Relaxed structures from a DFT study of C on Al's site next to Ca on Al's site in Al2O3 (R-3c)

They can include metastable forms, forms that only their symmetry keeps from distorting, and reference structures, such as a clean host or a free molecule. Many lattices were held, and may come from another functional. Learned potentials proposed many of the starting structures, and made any amorphous part.

A supercell with the defect (74 Al, 1 C, 1 Ca and 114 O atoms, charge -3, net moment 1 μB), relaxed in HSE06:
190
Lattice="4.7596 10.9917 -4.3321 7.1393 -9.6178 -4.3321 -11.8989 -1.374 -4.3321" pbc="T T T"
Al 0.021 0.024 -11.076
Al 0.038 -2.728 -10.6
Al -2.349 1.35 -10.621
Al 2.41 1.392 -10.585
O -0.915 -4.119 -9.77
O -3.211 -0.064 -9.783
O -0.716 1.258 -9.757
O -3.024 2.859 -9.778
O 1.636 2.866 -9.771
O -3.143 -5.381 -9.687
O -3.118 -2.865 -9.747
O 1.676 -2.846 -9.704
O -0.693 -1.27 -9.746
O 4.036 -1.264 -9.738
O 1.469 0.011 -9.734
O 6.224 -0.011 -9.747
O 4.041 1.259 -9.732
O -0.905 4.137 -9.749
O -3.096 5.386 -9.749
Al -4.627 2.741 -8.955
Al -4.773 -5.501 -8.9
Al -0.003 -5.499 -8.889
Al -2.318 -1.418 -8.907
Al 2.395 -1.365 -8.892
Al 7.136 -1.365 -8.907
Al 0.016 2.748 -8.915
Al -2.384 6.889 -8.914
Al 4.75 2.754 -8.755
Al -4.591 -0.022 -8.491
Al -4.754 -8.235 -8.433
Al -2.394 -4.155 -8.415
Al 2.375 -4.114 -8.43
Al 0.028 -0.007 -8.429
Al 4.755 0.015 -8.424
Al 9.54 -0.011 -8.429
Al -2.35 4.131 -8.427
Al 2.392 4.122 -8.417
Al -4.765 8.255 -8.414
Ca -7.147 3.992 -8.055
C -6.781 1.265 -8.014
O -3.839 -9.603 -7.58
O -6.391 -8.355 -7.59
O -1.653 -8.35 -7.581
O -4.041 -6.747 -7.57
O 0.723 -6.747 -7.579
O -6.218 -5.479 -7.577
O 3.277 -5.505 -7.604
O -4.046 -4.216 -7.565
O 0.736 -4.233 -7.594
O 5.432 -4.221 -7.592
O -1.634 -2.664 -7.587
O -6.404 -2.595 -7.594
O 3.108 -2.639 -7.57
O 7.804 -2.602 -7.573
O -3.793 -1.401 -7.588
O 0.926 -1.382 -7.571
O 5.659 -1.365 -7.572
O 10.437 -1.386 -7.578
O -1.597 -0.152 -7.571
O -6.267 -0.052 -7.649
O 3.097 -0.124 -7.58
O 7.878 -0.113 -7.597
O -3.835 1.409 -7.632
O 5.502 1.448 -7.59
O 0.72 1.478 -7.6
O 10.269 1.483 -7.593
O -5.931 2.312 -7.613
O -1.434 2.748 -7.591
O 3.24 2.723 -7.642
O 8.104 2.744 -7.618
O -4.026 3.978 -7.602
O 0.72 4.021 -7.6
O 5.503 4.034 -7.577
O -1.649 5.62 -7.592
O 3.096 5.629 -7.597
O -3.807 6.884 -7.579
O 0.909 6.877 -7.588
O -1.647 8.145 -7.585
O -6.413 8.209 -7.592
O -1.465 -5.47 -7.536
O -6.283 5.837 -7.542
O -4.049 9.711 -7.534
Al -7.119 -6.87 -6.751
Al 2.388 1.403 -6.759
Al 7.134 1.381 -6.815
Al -2.364 -6.883 -6.74
Al 2.355 -6.888 -6.742
Al 0.011 -2.766 -6.73
Al -4.77 -2.73 -6.732
Al 4.743 -2.744 -6.735
Al 9.451 -2.744 -6.711
Al -2.306 1.341 -6.729
Al -4.717 5.494 -6.736
Al -0.001 5.5 -6.744
Al 4.75 5.459 -6.659
Al -2.378 9.65 -6.742
Al -4.742 -5.484 -6.257
Al 4.741 -5.497 -6.264
Al -2.366 -1.392 -6.251
Al 2.369 -1.363 -6.253
Al 7.122 -1.366 -6.267
Al -0.009 2.757 -6.278
Al 7.137 6.847 -6.259
Al -2.381 6.891 -6.266
Al 2.394 6.858 -6.257
Al 2.358 -9.605 -6.24
Al -0.002 -5.528 -6.248
Al -7.163 -1.25 -6.216
Al -4.749 2.595 -6.213
Al -9.468 2.689 -6.244
Al 4.793 2.752 -5.695
O 1.6 2.614 -5.469
O 6.637 2.628 -5.525
O -5.507 4.202 -5.497
O -0.781 4.242 -5.462
O 3.858 4.243 -5.509
O 6.307 5.431 -5.474
O 4.032 6.823 -5.485
O 4.031 -9.745 -5.41
O 1.646 -8.127 -5.387
O 6.394 -8.137 -5.426
O -0.926 -6.872 -5.397
O 3.832 -6.861 -5.419
O -3.111 -5.599 -5.414
O 1.657 -5.597 -5.425
O 6.371 -5.602 -5.396
O -5.494 -4.001 -5.419
O -0.713 -4.014 -5.412
O 4.024 -4.007 -5.418
O -3.3 -2.755 -5.419
O 1.466 -2.753 -5.414
O -8.052 -2.731 -5.418
O 6.203 -2.741 -5.409
O -10.251 -1.481 -5.417
O -5.48 -1.478 -5.431
O -0.72 -1.503 -5.413
O 4.023 -1.494 -5.409
O -3.075 0.081 -5.392
O 1.63 0.093 -5.404
O 6.429 0.114 -5.428
O 3.787 1.277 -5.438
O -10.487 1.379 -5.392
O -0.913 1.365 -5.418
O -3.086 2.611 -5.415
O -7.899 2.734 -5.367
O -3.305 5.49 -5.429
O 1.393 5.514 -5.437
O -0.756 6.775 -5.414
O 1.648 8.347 -5.418
O 6.436 8.363 -5.422
O 3.84 9.615 -5.416
O -7.91 0.05 -5.305
O -5.553 1.353 -5.263
Al 4.754 -8.24 -4.594
Al -2.371 -4.128 -4.566
Al 2.38 -4.128 -4.566
Al -9.519 0.013 -4.553
Al -0.002 -0.016 -4.565
Al 4.77 -0.033 -4.577
Al -2.395 4.104 -4.58
Al 4.776 8.218 -4.587
Al -4.743 -0.018 -4.525
Al 2.245 4.113 -4.542
Al -7.13 1.385 -4.309
Al 2.361 -6.865 -4.087
Al 0.008 -2.768 -4.074
Al -4.76 -2.749 -4.094
Al 4.759 -2.74 -4.088
Al -2.384 1.357 -4.079
Al 2.343 1.392 -4.068
Al -0.059 5.522 -4.096
O 3.145 -5.379 -3.275
O -1.662 -2.845 -3.275
O 2.769 2.898 -3.275
O 0.698 4.127 -3.297
O 0.941 -4.129 -3.247
O 3.123 -2.85 -3.248
O -4.025 -1.28 -3.247
O 0.741 -1.278 -3.242
O -6.199 -0.007 -3.228
O -1.462 -0.022 -3.249
O 3.333 0.033 -3.238
O -3.987 1.243 -3.183
O 0.679 1.226 -3.248
O -1.687 2.85 -3.247
O 2.756 5.375 -3.198
Al -2.385 -1.385 -2.404
Al 2.403 -1.364 -2.392
Al -0.017 2.75 -2.42
Al 0 -0.005 -1.923
